First-principles data

Q: What does r2SCAN meta-GGA give for neutral antisite antimony on the yttrium sublattice in YNi4Sb2 (space group P4_2/mnm) (28-atom supercell)?
A: The average outward displacement of the defect's nearest neighbors is 0.013 Å and the maximum host-atom displacement is 0.041 Å.

Q: What does DFT-LDA give for Mg2TiAu3(101) (space group P4/mmm) (9.1-Å-thick slab)?
A: The total magnetic moment per atom is 0.0 μ_B/atom.

Task: estimate the r2SCAN+rVV10 result for lead on the aluminum site (site 2 of 2) in ordered Ga0.75Al0.25As (space group R3m) (1 in every 6 substituted) (remark: doubtful: it includes the strain energy of another functional's geometry).
Answer: ΔE_sub 2.3 eV

Task: estimate the DFT (PBEsol) result for CaZnTeO5(010) (space group C2/c) (9.2-Å-thick slab).
Answer: E_vac − E_CBM 4.6 eV

Task: estimate the HSE06 hybrid DFT result for tin on the phosphorus site in ordered AlP0.25As0.75 (space group P-4m2) (1 in every 4 substituted) (remark: doubtful: a missing or small moment may come from starting with too little spin, or none).
Answer: theoretical width of the largest electronic gap close to EF 1.188 eV and theoretical HOMO-LUMO energy gap ΔEHL 0.000 eV

Task: estimate the DFT (PBEsol) result for ScIn2N3(010) (space group Immm) (11.6-Å-thick slab).
Answer: γ_surf 0.9 J m-2

Q: What does r2SCAN+rVV10 give for the (0001) surface of Co3Ga4 (space group R-3m) (6.4 Å film)?
A: The density of states within about 0.2 eV of the Fermi energy is 0.614 states/eV per atom.

Task: estimate the DFT-LDA result for Ti4AuIn3(110) (space group P4/mmm) (10.4-Å-thick slab).
Answer: density of states within about 0.2 eV of the Fermi energy 1.239 states/eV per atom

Q: What does PET-OMat-S (machine-learned potential) give for ordered CdS0.6Te0.4 (space group Imm2)?
A: The lowest zone-centre optic mode frequency (negative when imaginary) is 30.67 cm⁻¹.

Q: What does DFT-LDA give for VSeSH (space group Pm)?
A: The theoretical bandgap is 0.8 eV.

Q: What does MACE-MPA-0 (machine-learned potential) give for Ti3CN2 (space group P4/nmm)?
A: The V/N is 10 Å3/atom.

Task: estimate the DFT (PBEsol) result for the (010) surface of Si3C2Ge (space group Cm) (6.2 Å film).
Answer: γ_surf 1.5 J m-2

Task: estimate the DFT (PBEsol) result for Li4Bi4SeS3 (space group Cm).
Answer: ΔE_mix vs. P21/m LiBiS and P21/m LiBiSe 0.413 meV atom⁻¹

Task: estimate the DFT (PBEsol) result for Hf2Ru(110) (space group P4/mmm) (6.8-Å-thick slab).
Answer: WF 4.2 eV

Task: estimate the DFT (PBEsol) result for Mn5Fe2Ni3 (space group P4/mmm) (remark: without LO-TO splitting).
Answer: ω_max(Γ) 301 cm⁻¹

Q: What does DFT (PBEsol) give for Nb4AuAlC2 (space group P-6m2)?
A: The bulk modulus B0 is 200 GPa.